First-principles data

compound	symmetry	system	functional	remark	result
monoclinic zirconium dioxide	-	diffusion of interstitial Co, path: the lowest for long-range travel along one line, charge +2	GGA-PBEsol	a change of spin could lower the barrier; not checked against measurements	diffusion energy barrier 3.41 eV
interstitial H near the interface of orthorhombic Hf0.5Zr0.5O2(100) on amorphous Al2O3	-	0.2 Å into the orthorhombic Hf0.5Zr0.5O2 from interface 2, bonded to 1 O at charge +1, bonded to 1 Al at charge -1	HSE	one site in one model; its depth differs with its charge; this method missed its lab check	trap level Et(+1/-1) referenced to EV of orthorhombic Hf0.5Zr0.5O2 3.77 eV; EC − ε(+1/-1) for orthorhombic Hf0.5Zr0.5O2 1.79 eV; Fermi level above the amorphous Al2O3 VBM at which charge states +1 and -1 have equal formation energy 3.30 eV; conduction band minimum of amorphous Al2O3 minus the (+1/-1) charge transition level 2.14 eV
polar Pca2₁ HfO2 with cation-site fractions of 6.25% Sc and 3.12% Mo	-	stress-free, one quasi-random Hf29Sc2MoO64 cell, uniform polarization reversal through the tetragonal structure	r2SCAN+rVV10	not checked against measurements	switching barrier Eb 68.1 meV per formula unit; relative energy of the reversed state (initial state = 0, dopants not redistributed) -2.1 meV per formula unit; switched charge density along c divided by two (Ps) 54.0 μC cm⁻²
Co3 adsorbed on the α-cristobalite SiO2(101) surface with 4.9 Si-H groups per nm²	-	-	r2SCAN+rVV10	this method missed its lab check; reactions weren't searched for, so a lower one may exist	energy of the surface-bond-breaking configuration relative to the lowest-energy intact configuration -0.90 eV
ZnInGaO4 (indium gallium zinc oxide)	R3m	Si substitutional on O (Si_O), ordered model, (1 Zn + 3 In)-coordinated O site, charge +4, Si relaxed off the site, like an interstitial beside a vacancy, no free-carrier scattering, 1e20 defects/cm³, averaged over directions	PBEsol (partly with r2SCAN force constants) + T-matrix and Boltzmann transport	the same calculation in r2SCAN missed its lab check on dopants that give free carriers; the defect's scattering is probably a little low; the real, disordered material conducts heat much less well; rough, as an atom is too loosely held to be harmonic	lattice thermal conductivity at 300 K with defect scattering from force-constant changes only 10.8 W m⁻¹ K⁻¹
zinc blende Si0.5Ge0.5	-	Pd substitutional on Si (Pd_Si), an ordered alloy, charge +1, spin 1/2, about C3v symmetry, nucleus: Pd with 4 Ge at 2.43 to 2.45 Å, part of the defect, 2.43 Å from the atom with the most spin	HSE	sensitive to the k-mesh	Voronoi spin population of the atom 0.196 electrons; Np↑ − Np↓ in the atom's PAW sphere 0.032 electrons; d-projected spin magnetization within the atom's PAW sphere 0.064 electrons
Al(N(CH3)2)2(dmap) adsorbed on Al-terminated Ni2Al3(10-11)	-	dmap: 1-dimethylamino-2-propoxide	detailed balance with unit sticking on rev-vdW-DF2	this method missed its lab check on binding energies	log10(k_des/s⁻¹) at 200 °C -11.0; log10(k_des/s⁻¹) at 300 °C -5.5; log10(k_des/s⁻¹) at 400 °C -1.7
splitting of the Si(OH)-Si bond by NH2O⁻ at a (111)-type corner atom of a water-solvated ten-atom silicon cage with dangling bonds saturated by hydrogen	-	3 further explicit waters, etchant at 1 mol/L, associative path	LC-ωPBE-D3(BJ)/SMD//B3LYP-D4	this method missed its lab check; the change with temperature is unreliable	log₁₀(k_TST/s⁻¹) per bond (80 °C, [etchant] = 1 M) 3.8